{"formula": "Cs2RaBr4", "sg": "I-42d", "xc": "r2SCAN+rVV10", "V_zz(Br) [×10²¹ V/m²]": 5.64, "EFG asymmetry parameter η at the Br site": 0.53, "Br quadrupolar coupling constant C_Q (absolute value) [MHz]": 42.1, "highest zero-field quadrupole resonance frequency of the Br nuclei [MHz]": 22.0}
{"formula": "K2TlAsBr6", "sg": "R3", "xc": "r2SCAN+rVV10", "electron effective mass for density of states calculations [m₀]": 1.4, "effective conduction band density of states (300 K) [per cm³]": 4.3e+19, "energy offset of the second conduction band from the first [eV]": 0.00, "m_h [m₀]": 0.30, "m_h* (DOS) [m₀]": 0.28, "valence-band effective DOS at 300 K [per cm³]": 3.8e+18}
{"formula": "Ca2Mn2Si2C", "sg": "I4/mmm", "xc": "r2SCAN+rVV10", "C_abs/V of a small sphere in water (400–700 nm) [μm²/μm³]": 17, "C_abs/V of a small sphere in water (700–1350 nm) [μm²/μm³]": 6.7}
{"formula": "SrRhPtSi2", "sg": "I-4m2", "xc": "r2SCAN meta-GGA", "V_zz(Sr) [×10²¹ V/m²]": -2.75, "EFG asymmetry parameter η at the Sr site": 0.00, "Sr quadrupolar coupling constant C_Q (absolute value) [MHz]": 20.3, "highest zero-field quadrupole resonance frequency of the Sr nuclei [MHz]": 3.38, "V_zz(Rh) [×10²¹ V/m²]": -3.85, "EFG asymmetry parameter η at the Rh site": 0.00}
{"formula": "Pt1 Se6 Ti2", "sg": "C2/m, no. 12", "xc": "r2SCAN+rVV10", "optical dielectric constant (real part, 633 nm)": 7.4, "Im(ε) at 633 nm": 9.9}
{"formula": "CaPd4In2Ga", "sg": "R-3m", "xc": "r2SCAN meta-GGA", "optical dielectric constant (real part, 633 nm)": -7.3, "Im(ε) at 633 nm": 7.9}
{"formula": "C12H11Br2HgN9O", "sg": "P-1, no. 2", "xc": "r2SCAN+rVV10", "mean atomic volume [Å3/atom]": 12}
{"formula": "Au9 Bi1 Ga2", "sg": "P6/mmm, no. 191", "xc": "r2SCAN meta-GGA", "mean atomic volume [Å3/atom]": 19}
{"formula": "Ir1 Nb1 Rh1 Zn1", "sg": "F-43m, no. 216", "xc": "r2SCAN meta-GGA", "site-resolved magnetic moment (Nb) [μ_B]": 0.10, "site-resolved magnetic moment (Rh) [μ_B]": 0.40, "site-resolved magnetic moment (Ir) [μ_B]": 0.19}
{"formula": "Pd1 Sn3 Y1", "sg": "I4mm, no. 107", "xc": "r2SCAN meta-GGA", "V_zz(Y) [×10²¹ V/m²]": -0.82, "EFG asymmetry parameter η at the Y site": 0.00, "V_zz(Pd) [×10²¹ V/m²]": -2.69, "EFG asymmetry parameter η at the Pd site": 0.00, "Pd quadrupolar coupling constant C_Q (absolute value) [MHz]": 42.9, "highest zero-field quadrupole resonance frequency of the Pd nuclei [MHz]": 12.9}
{"formula": "Ni1 Pt1 Rh1 W1", "sg": "I-4m2, no. 119", "xc": "r2SCAN meta-GGA", "shear modulus G [GPa]": 135, "Young's modulus of elasticity [GPa]": 353, "Poisson's ratio (μ)": 0.30, "crystal density [g/cm³]": 16.4, "B [GPa]": 300, "universal anisotropy index A^U": 0.68}
{"formula": "Cs2 I6 K1 Mn1", "sg": "P-3m1, no. 164", "xc": "HSE06 hybrid DFT", "computed energy band gap [eV]": 0.0}
{"formula": "Ba4Pd3", "sg": "I-43d", "xc": "r2SCAN meta-GGA", "mean Bader atomic volume of barium [Å3]": 30.0, "mean Bader atomic volume of palladium [Å3]": 38.8}
{"formula": "Engel's salt (KMgH9C2O10)", "xc": "r2SCAN meta-GGA", "number of electrons in occupied 2p states per O atom": 4.9, "occupied O 2p band center relative to the valence band maximum [eV]": -3.34}
{"formula": "LaPdGa", "sg": "Pnma", "xc": "r2SCAN meta-GGA", "N(E_F) [per eV per atom]": 0.45}
{"formula": "Fe1 Ga1 O6 Sb1", "sg": "C2/c, no. 15", "xc": "r2SCAN+U", "shear modulus G [GPa]": 91.5, "Young's modulus of elasticity [GPa]": 235, "Poisson's ratio (μ)": 0.29, "crystal density [g/cm³]": 5.91, "B [GPa]": 177, "universal anisotropy index A^U": 0.30}